PbZr4C2Se [P-6m2] / DFT (LDA) (remark: doubtful: it includes the strain energy of another functional's geometry) / enthalpy of formation -1.07 eV atom⁻¹
SrBiSbB2O7 [R3] / RPA@r2SCAN / enthalpy of formation -2.22 eV atom⁻¹
C6H6BrN [P21/m], external pressure of 1.5 GPa / rVV10 / frequency of the lowest Γ-point optical mode (negative values denote imaginary frequencies) 29.24 cm⁻¹
Cr3Si-type PtNb3, -3% (110) biaxial strain, out-of-plane dimension fixed / DFT (r2SCAN) / mean NN distance 2.602 angstrom / d_min(Pt–first shell) 2.814 angstrom / longest Pt–X distance (X = first-shell neighbor) 2.871 angstrom